formula, space group, functional, elastic Debye temperature [K]
GeSi2, I-4m2, r2SCAN meta-GGA, 526.7